Simulation summary

With r2SCAN+rVV10, we obtain for SiC (P-6m2) (remark: doubtful: it includes the strain energy of another functional's geometry) a ΔE relative to R3m of 1459 meV per atom.